Computed values

| crystal | space group | case | method | remark | result | experiment |
|---|---|---|---|---|---|---|
| gas-phase reaction Ta(OMe)5 + H2 → TaH(OMe)4 + MeOH | - | - | CCSD(T)//PBE0-D3(BJ) | not checked against measurements; the saddle lies below the separated products | activation enthalpy at 298 K (one step, from separated reactants) 112.5 kJ/mol | - |
| a-InGaZnO₄ (cooling rate 3 K/ps) | - | Ga atom (bonded to 4 O at 1.80 to 1.85 Å), defect-free, quenched sample 4 | HSE06 on r2SCAN geometries | such values missed their lab check; a learned potential made the glass | quadrupole coupling C_Q of ⁷¹Ga 11.2 MHz | - |
| gas-phase reaction MoOF4 + Si(NH2)4 → Mo(OSi(NH2)3)(NH2)F4 | - | second reactant: a molecular model of an amino group; surface modeled: silicon nitride | ωB97X-D3(BJ) | - | Si-N distance (broken bond, in the product) 3.38 Å; Si-N Mayer bond order (broken bond, in the product) 0.00; Mo-N distance (new bond in the product) 1.91 Å; Mo-N Mayer bond order (new bond in the product) 1.37; Si-O distance (new bond in the product) 1.69 Å; Si-O Mayer bond order (new bond in the product) 0.89 | - |
| an extra Na atom in amorphous GeO2 | - | charge +1, mean over cells | DD-PBE0 on r2SCAN geometries | not checked against measurements; a learned potential made the glass | barrier to migrate 10 Å from its lowest site 0.47 eV | - |
| gaseous Zr(O)H2 | - | name: dihydridooxozirconium | binary-encounter-Bethe (BEB) theory on Hartree-Fock orbitals with an ωB97M-V threshold | not checked against measurements; Hartree-Fock's electronic state may differ from DFT's | electron-impact ionization rate coefficient (Maxwellian electrons, kT = 2 eV) 2.1e-16 m³/s; electron-impact ionization rate coefficient (Maxwellian electrons, kT = 3 eV) 1.8e-15 m³/s; electron-impact ionization rate coefficient (Maxwellian electrons, kT = 5 eV) 1.1e-14 m³/s; electron-impact ionization rate coefficient (Maxwellian electrons, kT = 10 eV) 5.4e-14 m³/s | - |
| fcc cobalt metal | - | cobalt diffusion via vacancies, path: a nearest-neighbour hop | RPBE | this method missed its lab check | migration barrier at a hydrostatic volume change of -1.5% 0.996 eV; migration barrier at a hydrostatic volume change of +1.5% 0.940 eV; migration barrier at -2% biaxial strain in the (111) plane in the most favourable orientation 0.998 eV; migration barrier at +2% biaxial strain in the (111) plane in the most favourable orientation 0.872 eV; migration barrier at -1% strain under uniaxial stress along [100] in the most favourable orientation 0.936 eV; migration barrier at +1% strain under uniaxial stress along [100] in the most favourable orientation 0.897 eV | - |
| aluminium nitride | - | strontium substituting for aluminum, charge -1, no free-carrier scattering, 1e20 defects/cm³, averaged over directions | PBEsol (partly with r2SCAN force constants) + T-matrix and Boltzmann transport | the same calculation in r2SCAN missed its lab check on dopants that give free carriers; the defect's scattering is probably a little low | reduction of the lattice thermal conductivity at 300 K 66 %; added thermal resistivity at 300 K 6.2 m K/kW | - |
| polar orthorhombic (Pca21) ZrO2 with Ga on 6.25% of the cation sites and compensating vacancies on 1.56% of the O sites | - | stress-free, one quasi-random Zr30Ga2O63 cell, uniform polarization reversal with oxygen crossing the cation planes, through Pbcm | HSE06 on r2SCAN+rVV10 geometries | not checked against measurements | switching barrier 156.6 meV per formula unit | - |
| non-crystalline In–Ga–Zn oxide with [In]:[Ga]:[Zn] = 5:1:3 | - | O atom (bonded to 1 In, 1 Ga and 2 Zn; 2.52 Å from the defect) at an O vacancy holding two H (charge +2; as one H on metal and a hydroxyl; the missing O was bonded to 3 In and 1 Ga; nearest metals Ga at 1.8 Å, In at 2.3 Å, In at 2.3 Å, In at 2.3 Å and In at 3.5 Å) | r²SCAN | not checked against measurements; a learned potential made the glass; without the cell's charged background, about 0.2 eV higher per unit of positive charge; with the core hole its sign may differ | initial-state O 1s binding-energy shift (relative to its element's mean in the defect-free film) 0.29 eV; initial-state O 1s binding-energy shift (relative to the same atom without the defect) 0.38 eV | - |
| reaction GeFCl₂(g) → GeCl₂(g) + F(g) | - | - | ωB97M-V//ωB97X-D3(BJ) | not checked against measurements | bond dissociation energy at 0 K 3.11 eV | - |
| monoclinic (P21/c) ZrO2 with Mg on 3.12% of the cation sites and compensating vacancies on 1.56% of the O sites | - | clamped to the polar phase's (111) plane at +2% biaxial strain, in its own lowest orientation, one quasi-random Zr31MgO63 cell | HSE06 on r2SCAN+rVV10 geometries | not checked against measurements | calculated band gap (counting any defect levels) 5.2 eV | - |
| non-crystalline In–Ga–Zn oxide with [In]:[Ga]:[Zn] = 1:3:6 | - | O atom (bonded to 1 In, 1 Ga and 2 Zn; 2.48 Å from the defect) at an O vacancy (charge +2; the missing O was bonded to 1 Ga and 3 Zn; nearest metals Zn at 2.0 Å, Zn at 2.5 Å, Zn at 2.7 Å, Ga at 2.8 Å and Ga at 3.1 Å) | HSE06 on r2SCAN geometries | such values missed their lab check; a learned potential made the glass; includes a lasting rearrangement of the glass; the sign means little, as η is near 1 | quadrupole coupling C_Q of ¹⁷O 1.74 MHz | - |
| dipalladium silicide(10-10) | P-62m, no. 189 | outer planes as cut: Pd/Pd2Si/Pd/Si at depths of 0.0/1.5/3.0/3.4 Å | RPBE//rev-vdW-DF2 | not checked against measurements | work function 4.1 eV | Pd2Si (P-62m): work function = 5.1 eV (approximate mid-value of reported values) |
| lead zirconate titanate 50/50 | R3m, no. 160 | interstitial copper atom | r2SCAN with HSE06 band edges | a lower state may be missing; less sure for a partly filled d or f shell; the host's gap is unsure | transition level above valence band (+3/+2) 0.86 eV; transition level below conduction band (+3/+2) 3.02 eV; transition level above valence band (+2/+1) 1.87 eV; transition level below conduction band (+2/+1) 2.01 eV | - |
| PtSi(s) formation via PtF₆(g) + 5/4 Si₂H₆(g) → PtSi(s) + 3/2 SiF₄(g) + 15/4 H₂(g) | - | - | RPBE//rev-vdW-DF2 | this method missed its lab check, putting depositions too far uphill | electronic reaction energy -16.96 eV; reaction free energy with each gas at 1 bar (200 °C) -18.43 eV; reaction free energy with each gas at 1 bar (300 °C) -18.71 eV; reaction free energy with each gas at 1 bar (400 °C) -19.00 eV | - |
| NH₂/NH-terminated amorphous Si₃N₄ (4.3 NH₂/nm², 4.3 NH/nm²) | - | reaction [C5H7O2]* + HfCpCl3 → Cl* + [C5H7O2]Hf(C5H5)Cl2 (HfCpCl3 = trichloro(cyclopentadienyl)hafnium) at a full inhibitor layer of acetylacetone (enol) (bound by Hacac + NH2* → C5H7O2* + NH3; 3.4 per nm²), 1.16 nm² cell, gas at 10 Pa | transition-state theory on rev-vdW-DF2//r2SCAN+rVV10 | not checked against measurements; from a constrained structure, not a true saddle; its edge-sharing tetrahedra may be unusually reactive; one patch of a glass that a learned potential made; the slab has a lower form; with estimated vibrations | Arrhenius activation energy of the reaction from the adsorbed state (250 °C) 4.40 eV; log10 of the rate constant of the reaction from the adsorbed state in s⁻¹ (250 °C) -29.3; log10 of the reaction probability per collision (250 °C) -40.6 | - |
| β-ZrF4(100) | - | reaction Zr(NH2)* + 3 F* → Zr vacancy + ZrF3(NH2)(g) at a top Zr atom (originally bonded to 6 F), 1.54 nm² cell | rev-vdW-DF2//r2SCAN+rVV10 | not checked against measurements | desorption energy of the etch product 2.95 eV | - |
| ruthenium monoaluminide | Pm-3m, no. 221 | brittle cleavage parallel to the (100) crystallographic plane, cut between atomic planes 1.49 Å apart, with Ru outermost on one side and Al on the other | r²SCAN | r2SCAN probably overstates the clean faces' magnetism | largest atomic magnetic moment (at a rigid opening of 0.6 Å) 0.57 μB; largest atomic magnetic moment (at a rigid opening of 0.67 Å) 0.64 μB; largest atomic magnetic moment (at a rigid opening of 0.8 Å) 0.74 μB; largest atomic magnetic moment (at a rigid opening of 1.05 Å) 0.90 μB; largest atomic magnetic moment (at a rigid opening of 1.4 Å) 1.07 μB; largest atomic magnetic moment (at a rigid opening of 1.9 Å) 1.18 μB | - |
| H₂O₂ adsorbed on the Rh (111) facet | - | - | r2SCAN+rVV10//rev-vdW-DF2 | the same calculation in rev-vdW-DF2 missed its lab check; some starts fell apart, so it may be short-lived; the slab's lower magnetic state isn't used | adsorption energy (negative if bound) -0.79 eV; formation energy (against H2O(g) and H2(g)) 2.84 eV | - |
| a free-standing (101) film of 6 cation layers cut from rutile (P42/mnm) GeO2 | - | at +2% biaxial strain, bare | PBEsol on r2SCAN+rVV10 geometries | not checked against measurements | surface energy (mean of both faces, relative to the equally strained crystal) 1.4 J/m²; energy relative to the bulk rutile (P42/mnm) phase without strain 362.0 meV per cation; energy of the equally strained crystal that it was cut from relative to the bulk rutile (P42/mnm) phase without strain 13.1 meV per cation; magnitude of the difference between its faces' vacuum levels 0.00 eV | - |
| atomic O adlayer on the Sc/Si-terminated ScSi(010) surface (c < a < b) | - | 1.16 nm² cell | rev-vdW-DF2 | not checked against measurements; lies above a mixture of thinner and denser layers in rev-vdW-DF2; the program warned about an electronic state | mean formation energy per adsorbate (5.2 per nm², against O2(g)) -4.14 eV; mean formation energy per adsorbate (6.9 per nm², against O2(g)) -4.19 eV | - |
| the gas-phase reaction Pt(PF3)3 → Pt(PF3)2 + PF3 | - | - | CCSD(T)//PBE0-D3(BJ) | not checked against measurements | bond dissociation enthalpy at 298 K 117.2 kJ/mol | - |
| non-crystalline In–Ga–Zn oxide with [In]:[Ga]:[Zn] = 4:2:3 | - | O atom (bonded to 4 In; 3.97 Å from the defect) at an O vacancy holding one H (charge -1; as H on metal; the missing O was bonded to 1 In, 1 Ga and 2 Zn; nearest metals In at 1.4 Å, In at 2.1 Å, In at 2.1 Å, Zn at 3.0 Å and Ga at 3.4 Å) | r²SCAN | such values missed their lab check; a learned potential made the glass; metals trap two of the electrons, and in HSE06 such forms are almost never as stable as charge +1 | quadrupole coupling C_Q of ¹⁷O 2.35 MHz; field-gradient asymmetry η 0.26 | - |
| gaseous TaCl4(NH2) | - | name: amidotetrachlorotantalum | binary-encounter-Bethe (BEB) theory on Hartree-Fock orbitals with an ωB97M-V threshold | not checked against measurements; Hartree-Fock's electronic state may differ from DFT's | electron-impact ionization rate coefficient (Maxwellian electrons, kT = 2 eV) 2.4e-16 m³/s; electron-impact ionization rate coefficient (Maxwellian electrons, kT = 3 eV) 2.5e-15 m³/s; electron-impact ionization rate coefficient (Maxwellian electrons, kT = 5 eV) 2e-14 m³/s; electron-impact ionization rate coefficient (Maxwellian electrons, kT = 10 eV) 1.2e-13 m³/s | - |